Computed values

We ran r2SCAN on HSE06 geometries on a substitutional Au atom complexed with a Mn interstitial (Au_Si–Mn_i) in diamond cubic elemental silicon (charge -1, spin 5/2, about C3v symmetry, nucleus: Mn with 9 Si at 2.50 to 2.76 Å and 1 Au at 2.52 Å, part of the defect and with the most spin) (remark: not checked against measurements; sensitive to the k-mesh) and found that its C_Q(⁵⁵Mn) is -34.1 MHz.

When Al-site Mn (MnAl) in α-aluminum(III) oxide (space group R-3c, #167) (charge 0, spin 2, about C1 symmetry, nucleus: Mn with 6 O at 1.88 to 2.08 Å, part of the defect and with the most spin) is calculated with r2SCAN on HSE06 geometries (remark: not checked against measurements), the C_Q(⁵⁵Mn) is 74.8 MHz.

When Mg-site Mn (MnMg) in periclase (magnesium monoxide) (charge +1, spin 2, about D4h symmetry, nucleus: Mn with 6 O at 1.98 to 2.17 Å, part of the defect and with the most spin) is calculated with PBEsol on HSE06 geometries (remark: not checked against measurements), the C_Q(⁵⁵Mn) is -51.9 MHz.

We ran PBEsol on HSE06 geometries on Mn on Ga's site next to interstitial H in wurtzite GaN (space group P63mc) (charge 0, spin 5/2, about C3v symmetry, nucleus: Mn with 1 H at 1.90 Å and 4 N at 2.00 to 2.46 Å, part of the defect and with the most spin) (remark: not checked against measurements) and found that its C_Q(⁵⁵Mn) is 117 MHz.

We ran DD-PBE0 on HSE06 geometries on Mn on Ti's site in tetragonal SrTiO3 (space group I4/mcm) (charge -1, spin 2, about C1 symmetry, nucleus: Mn with 6 O at 1.92 to 2.10 Å, part of the defect and with the most spin) (remark: not checked against measurements; some of the distortion may be the host's own) and found that its C_Q(⁵⁵Mn) is -57.3 MHz.

When Ga-site Mn (MnGa) in cubic gallium monophosphide (charge 0, spin 2, about C3v symmetry, nucleus: Mn with 4 P at 2.40 to 2.42 Å, part of the defect and with the most spin) is calculated with DD-PBE0 on HSE06 geometries (remark: not checked against measurements; rough, as it's sensitive to the k-mesh), the C_Q(⁵⁵Mn) is 41.0 MHz.

We ran r2SCAN on HSE06 geometries on Zn-site Mn (MnZn) in zincite (zinc monoxide) (charge 0, spin 5/2, about C3v symmetry, nucleus: Mn with 4 O at 2.03 to 2.04 Å, part of the defect and with the most spin) (remark: not checked against measurements) and found that its C_Q(⁵⁵Mn) is 4.42 MHz.